Calculated properties

| crystal | space group | case | method | remark | result |
|---|---|---|---|---|---|
| (110) La2AuGe surface | Fm-3m | thickness t = 7.9 Å | HSE06 | - | N(E) within ~0.2 eV of EF 0.662 states/eV per atom |
| ScRhNiZn | F-43m | neutral Sc-on-Zn antisite, 32-atom cell, from the pure elements | HSE06 | doubtful: it includes the strain energy of another functional's geometry | E_f -0.11 eV |
| La8P8Se7S | Pm | - | PET-OMAD-S+D3(BJ) (machine-learned potential) | - | E_form -1.47 eV atom⁻¹ |
| BaSr3Au4Sn4 | C2/m | - | PET-MAD-S 1.6 (machine-learned potential) | doubtful: it relaxed to a cell whose proportions differ from the given one's by over 8% | G_VRH 22.97 GPa; VRH Young's modulus 59.02 GPa; maximum zone-centre vibrational frequency of the computational cell 160.6 1/cm; BaAuSn–SrAuSn mixing energy (P63/mmc endmembers as reference) 3.922 meV per atom; Poisson's ratio (Voigt–Reuss–Hill average) 0.285; isotropic aggregate VP 3.124 km s⁻¹ |